BNH₂Br₂ (Cmc2₁) by r2SCAN+rVV10 => 4p orbital population per Br atom (occupied states) 5.2, band center ε_4p − E_VBM of occupied Br states -1.58 eV
MoCrGaC (P-6m2) by r²SCAN => 4d orbital population per Mo atom (occupied states) 5.1, occupied Mo 4d band centre relative to EF -3.45 eV, 3d orbital population per Cr atom (occupied states) 5.0, occupied Cr 3d band centre relative to EF -2.55 eV, 4s orbital population per Ga atom (occupied states) 1.1, occupied Ga 4s band centre relative to EF -6.73 eV
intermetallic TiWCr₄ (F4̄3m) by r²SCAN => 3d orbital population per Ti atom (occupied states) 2.8, occupied Ti 3d band centre relative to EF -2.07 eV, 5d orbital population per W atom (occupied states) 4.9, occupied W 5d band centre relative to EF -2.64 eV, 3d orbital population per Cr atom (occupied states) 5.2, occupied Cr 3d band centre relative to EF -2.30 eV
yttrium gallium germanide Y₄Ga₅Ge₂ (P2/m) by r²SCAN => 4d orbital population per Y atom (occupied states) 2.1, occupied Y 4d band centre relative to EF -2.07 eV, 4s orbital population per Ga atom (occupied states) 1.1, occupied Ga 4s band centre relative to EF -6.21 eV, 4p orbital population per Ga atom (occupied states) 2.2, occupied Ga 4p band centre relative to EF -2.63 eV
rubidium lead zinc fluoride Rb₃PbZn₂F₉ (P3̄m1) by r²SCAN => 3d orbital population per Zn atom (occupied states) 10, band center ε_3d − E_VBM of occupied Zn states -3.99 eV, 2p orbital population per F atom (occupied states) 5.8, band center ε_2p − E_VBM of occupied F states -3.19 eV
Sc₆Sb₅Te (C2/m) by r2SCAN+rVV10 => 5s orbital population per Te atom (occupied states) 1.7, occupied Te 5s band centre relative to EF -12.53 eV, 5p orbital population per Te atom (occupied states) 4.7, occupied Te 5p band centre relative to EF -4.11 eV
CuZnPdF6 (C2/c) by r2SCAN+U => 3d orbital population per Cu atom (occupied states) 9.1, band center ε_3d − E_VBM of occupied Cu states -3.78 eV, 3d orbital population per Zn atom (occupied states) 10, band center ε_3d − E_VBM of occupied Zn states -4.32 eV, 4d orbital population per Pd atom (occupied states) 8.3, band center ε_4d − E_VBM of occupied Pd states -1.84 eV
PtIrTe3 (R-3m) by r2SCAN+rVV10 => 5d orbital population per Pt atom (occupied states) 8.9, occupied Pt 5d band centre relative to EF -3.45 eV, 5d orbital population per Ir atom (occupied states) 8.1, occupied Ir 5d band centre relative to EF -2.71 eV, 5s orbital population per Te atom (occupied states) 1.9, occupied Te 5s band centre relative to EF -11.64 eV
SrTi(AsO₄)₂ (P3̄) by r²SCAN => 3d orbital population per Ti atom (occupied states) 1.9, band center ε_3d − E_VBM of occupied Ti states -3.82 eV, 4s orbital population per As atom (occupied states) 0.5, band center ε_4s − E_VBM of occupied As states -8.45 eV, 4p orbital population per As atom (occupied states) 1.1, band center ε_4p − E_VBM of occupied As states -4.72 eV
Bi₂(CO₃)₃ (I2₁3) by r²SCAN => 6s orbital population per Bi atom (occupied states) 1.9, band center ε_6s − E_VBM of occupied Bi states -8.21 eV, 6p orbital population per Bi atom (occupied states) 1.2, band center ε_6p − E_VBM of occupied Bi states -4.38 eV, 2p orbital population per C atom (occupied states) 1.4, band center ε_2p − E_VBM of occupied C states -5.86 eV
copper platinum oxide Cu₂PtO₄ (C2/m) by r2SCAN+U => 3d orbital population per Cu atom (occupied states) 9.2, band center ε_3d − E_VBM of occupied Cu states -4.13 eV, 5d orbital population per Pt atom (occupied states) 7.6, band center ε_5d − E_VBM of occupied Pt states -4.31 eV, 2p orbital population per O atom (occupied states) 5.0, band center ε_2p − E_VBM of occupied O states -4.39 eV
strontium silver plutonium oxide Sr₂AgPuO₆ (C2/m) by r2SCAN+U => 2p orbital population per O atom (occupied states) 4.8, band center ε_2p − E_VBM of occupied O states -3.06 eV
cesium gadolinium telluride CsGdTe₂ (R3̄m) by r2SCAN+rVV10 => 5p orbital population per Cs atom (occupied states) 6.0, band center ε_5p − E_VBM of occupied Cs states -8.63 eV, 5d orbital population per Gd atom (occupied states) 1.8, 4f orbital population per Gd atom (occupied states) 7.1, band center ε_4f − E_VBM of occupied Gd states -5.05 eV, 5s orbital population per Te atom (occupied states) 1.7
barium cadmium niobium oxide Ba₃CdNb₂O₉ (P3̄m1) by r²SCAN => 2p orbital population per O atom (occupied states) 5.1, band center ε_2p − E_VBM of occupied O states -1.79 eV
RbTlCdBr4 (P21/m) by r2SCAN+rVV10 => 4p orbital population per Rb atom (occupied states) 6.0, band center ε_4p − E_VBM of occupied Rb states -9.44 eV, 6s orbital population per Tl atom (occupied states) 2.0, band center ε_6s − E_VBM of occupied Tl states -3.26 eV, 6p orbital population per Tl atom (occupied states) 0.8, 4d orbital population per Cd atom (occupied states) 10
MnRh3Al4 (Pmmm) by r²SCAN => 3d orbital population per Mn atom (occupied states) 5.8, occupied Mn 3d band centre relative to EF -2.75 eV, 4d orbital population per Rh atom (occupied states) 8.5, occupied Rh 4d band centre relative to EF -3.43 eV, 3p orbital population per Al atom (occupied states) 2.1, occupied Al 3p band centre relative to EF -4.52 eV
intermetallic Fe₂Rh₇Pt₂ (P1̄) by r²SCAN => 3d orbital population per Fe atom (occupied states) 6.4, occupied Fe 3d band centre relative to EF -3.75 eV, 4d orbital population per Rh atom (occupied states) 8.2, occupied Rh 4d band centre relative to EF -2.93 eV, 5d orbital population per Pt atom (occupied states) 8.9, occupied Pt 5d band centre relative to EF -3.95 eV
intermetallic Hf₅Ga (Cmmm) by r²SCAN => 5d orbital population per Hf atom (occupied states) 3.0, occupied Hf 5d band centre relative to EF -1.68 eV, 4s orbital population per Ga atom (occupied states) 1.1, occupied Ga 4s band centre relative to EF -6.96 eV, 4p orbital population per Ga atom (occupied states) 2.5, occupied Ga 4p band centre relative to EF -2.64 eV
AgHfGeO₅ (C2/c) by r²SCAN => 4d orbital population per Ag atom (occupied states) 9.4, band center ε_4d − E_VBM of occupied Ag states -2.73 eV, 5d orbital population per Hf atom (occupied states) 1.7, band center ε_5d − E_VBM of occupied Hf states -3.55 eV, 4s orbital population per Ge atom (occupied states) 0.5, band center ε_4s − E_VBM of occupied Ge states -7.38 eV
intermetallic NiPd₆Sn (P4/mmm) by r²SCAN => 3d orbital population per Ni atom (occupied states) 8.6, occupied Ni 3d band centre relative to EF -2.38 eV, 4d orbital population per Pd atom (occupied states) 9.4, occupied Pd 4d band centre relative to EF -2.72 eV, 5s orbital population per Sn atom (occupied states) 1.4, occupied Sn 5s band centre relative to EF -7.95 eV
intermetallic Zr₅Fe₂ (C2/c) by r²SCAN => 4d orbital population per Zr atom (occupied states) 3.1, occupied Zr 4d band centre relative to EF -1.79 eV, 3d orbital population per Fe atom (occupied states) 6.9, occupied Fe 3d band centre relative to EF -1.86 eV
lithium thallium fluoride LiTl₄F₅ (I4/m) by r²SCAN => 6s orbital population per Tl atom (occupied states) 1.7, band center ε_6s − E_VBM of occupied Tl states -2.85 eV, 6p orbital population per Tl atom (occupied states) 0.6, band center ε_6p − E_VBM of occupied Tl states -3.14 eV, 2p orbital population per F atom (occupied states) 5.6, band center ε_2p − E_VBM of occupied F states -2.93 eV
intermetallic BaTl₃ (Cmcm) by r²SCAN => 5p orbital population per Ba atom (occupied states) 5.9, occupied Ba 5p band centre relative to EF -14.29 eV, 6s orbital population per Tl atom (occupied states) 1.5, occupied Tl 6s band centre relative to EF -6.10 eV, 6p orbital population per Tl atom (occupied states) 2.0, occupied Tl 6p band centre relative to EF -2.41 eV
Ni₃Nb(PO₄)₄ (Pm) by r2SCAN+U => 2p orbital population per O atom (occupied states) 5.0, occupied O 2p band centre relative to EF -3.84 eV
lanthanum cobalt silicide La₂CoSi₃ (Fmmm) by r²SCAN => 5d orbital population per La atom (occupied states) 2.2, occupied La 5d band centre relative to EF -2.37 eV, 4f orbital population per La atom (occupied states) 0.2, occupied La 4f band centre relative to EF -1.66 eV, 3d orbital population per Co atom (occupied states) 7.9, occupied Co 3d band centre relative to EF -1.85 eV
intermetallic Sc₄Pt₃Ag (R3̄m) by r²SCAN => 3d orbital population per Sc atom (occupied states) 1.8, occupied Sc 3d band centre relative to EF -2.78 eV, 5d orbital population per Pt atom (occupied states) 9.0, occupied Pt 5d band centre relative to EF -3.82 eV, 4d orbital population per Ag atom (occupied states) 9.7, occupied Ag 4d band centre relative to EF -5.65 eV
intermetallic MgZn₅Ga₈ (I4̄) by r²SCAN => 3d orbital population per Zn atom (occupied states) 10, occupied Zn 3d band centre relative to EF -7.82 eV, 4s orbital population per Ga atom (occupied states) 1.3, occupied Ga 4s band centre relative to EF -6.41 eV, 4p orbital population per Ga atom (occupied states) 2.5, occupied Ga 4p band centre relative to EF -3.73 eV
intermetallic Mg₃Rh₃CuZn₂ (P6̄2m) by r²SCAN => 4d orbital population per Rh atom (occupied states) 8.8, occupied Rh 4d band centre relative to EF -1.93 eV, 3d orbital population per Cu atom (occupied states) 9.9, occupied Cu 3d band centre relative to EF -3.10 eV, 3d orbital population per Zn atom (occupied states) 10, occupied Zn 3d band centre relative to EF -7.11 eV
intermetallic Ba₃SrPd (Pm3̄m) by r²SCAN => 5p orbital population per Ba atom (occupied states) 6.0, occupied Ba 5p band centre relative to EF -14.38 eV, 4d orbital population per Pd atom (occupied states) 9.7, occupied Pd 4d band centre relative to EF -2.86 eV
intermetallic La₂In (Pnma) by r²SCAN => 5d orbital population per La atom (occupied states) 2.2, occupied La 5d band centre relative to EF -1.26 eV, 4f orbital population per La atom (occupied states) 0.1, occupied La 4f band centre relative to EF -0.79 eV, 5s orbital population per In atom (occupied states) 1.2, occupied In 5s band centre relative to EF -5.24 eV
Ti₂Mn₂RhIrGa₂ (P4̄m2) by r²SCAN => 3d orbital population per Ti atom (occupied states) 2.9, band center ε_3d − E_VBM of occupied Ti states -2.31 eV, 3d orbital population per Mn atom (occupied states) 5.6, band center ε_3d − E_VBM of occupied Mn states -3.03 eV, 4d orbital population per Rh atom (occupied states) 8.3, band center ε_4d − E_VBM of occupied Rh states -3.21 eV
HgPtBr5 (C2/c) by r2SCAN+rVV10 => 5d orbital population per Hg atom (occupied states) 10, occupied Hg 5d band centre relative to EF -6.70 eV, 5d orbital population per Pt atom (occupied states) 8.5, occupied Pt 5d band centre relative to EF -3.55 eV, 4p orbital population per Br atom (occupied states) 5.3, occupied Br 4p band centre relative to EF -2.99 eV